DFT-PBEsol predicts that Al4Bi3Sb (space group I4mm) has a density of states within about 0.2 eV of the Fermi level of 0.186 states/eV per atom, a shear modulus (Hill average) of 15.79 GPa, a Young's modulus (Hill average) of 39.76 GPa, an elastic constant C11 of 64.10 GPa, an elastic constant C12 of 29.92 GPa and an elastic constant C13 of 20.81 GPa.

hybrid DFT (HSE06) predicts that Fe2Al (space group P-3m1) (remark: without LO-TO splitting) has a top optical phonon of 292 cm-1.

PET-OMat-S (machine-learned potential) predicts that BiCsSe2 (space group R-3m) (on the lattice of SmCsSe2) has a shear modulus (Hill average) of 15.51 GPa, a Young's modulus (Hill average) of 40.18 GPa, an elastic constant C11 of 56.87 GPa, an elastic constant C12 of 16.09 GPa, an elastic constant C13 of 23.80 GPa and an elastic constant C33 of 53.43 GPa.

PBEsol+SOC predicts that C14H20CuF12N2O2 (space group P2/c, monoclinic) (at 1.5 gigapascals) has a largest spin moment on one atom of 0.526 μB and a largest orbital moment on one atom, in size of 0.020 μB.

r2SCAN+SOC predicts that A15 Nb3Sn (space group Pm-3n, cubic) (remark: doubtful: the cells may differ in a second way, such as a distortion that only some of them made, so their differences needn't come from the stated change) has a density of states within about 0.2 eV of the Fermi level of 1.379 states/eV per atom.

hybrid DFT (HSE06) gives LiCd2GaS4 (space group I-4, tetragonal) (+4.5% biaxial strain parallel to (001), zero out-of-plane strain) a theoretical band gap of 2.6 eV.

DFT (r2SCAN) gives Li3NbO4 (space group P2/c, monoclinic) a mean electron mass of 1.71 m_e.

PET-OMat-S (machine-learned potential) gives TaMo2S4 (space group C2/m, monoclinic) an energy of formation of -0.7 eV/atom.

BLYP gives Ba2CaTaO6 (space group C2/m, monoclinic) (biaxially strained by +1% in the (001) plane) a density of states within about 0.2 eV of the Fermi level of 0.932 states/eV per atom.

DFT (LDA) gives Cs6OSe2 (space group P-3m1, trigonal) (at 1.5 gigapascals) a theoretical band gap of 2.2 eV.

MACE-MPA-0 (machine-learned potential) gives Sr2Mn2CP2 (space group C2/m) an energy of formation of -0.7 eV/atom.

hybrid DFT (HSE06) gives Ti2IrCo (space group R-3m, rhombohedral) a volume of 14 Å³/atom.

CHGNet 0.3.0+D3(BJ) (machine-learned potential) predicts that SbAlCl6 (space group C2/m, monoclinic) has a volume of 28 Å³/atom.

rSCAN predicts that Mn2CoIn (space group F-43m) (+3.6% biaxial strain in the (001) plane) (remark: doubtful) has a density of states within about 0.2 eV of the Fermi level of 0.403 states/eV per atom, a mean Fermi velocity of 3.100 10⁵ m/s, a spin polarisation near the Fermi level of 30.52 % and a largest spin moment on one atom of 3.500 μB.

rev-vdW-DF2 predicts that Hf3TiSe8 (space group R-3m, rhombohedral) has an elastic constant C33 of 36.42 GPa, an elastic constant C44 of 3.70 GPa and a Poisson's ratio (Hill average) of 0.290.

HSE06@PBE predicts that Hf2GeSiO8 (space group I-4, tetragonal) has a theoretical band gap of 6.6 eV.

rVV10 predicts that Mo3VS8 (space group Cmcm, orthorhombic) has an energy of formation of -1.0 eV/atom.

BLYP gives Nb2Mo2CN3 (space group P3m1) a theoretical band gap of 0.0 eV.

r2SCAN+rVV10 gives ZrSnSe4 (space group P2/m) a volume of 26 Å³/atom.

DFT (r2SCAN) gives Li5PTe (space group P4/mmm) a hole mass (harmonic mean over directions) of 0.516 m_e, a shear modulus (Hill average) of 29.76 GPa, a Young's modulus (Hill average) of 69.39 GPa, an elastic constant C11 of 87.79 GPa and an elastic constant C12 of -6.52 GPa.

HSE03 predicts that Pb5CdSeTe5 (space group P3m1, trigonal) has a theoretical smallest direct gap of 1.123 eV.

hybrid DFT (HSE06) predicts that Mg2HgBeTe4 (space group P3m1, trigonal) has an energy of formation of -0.6 eV/atom.

WC predicts that CsCrTe2 (space group R3m, rhombohedral) has a net moment of 0.8 μB/atom.

DFT-PBEsol predicts that NbAu (space group P4/mmm, tetragonal) has a theoretical band gap of 0.0 eV.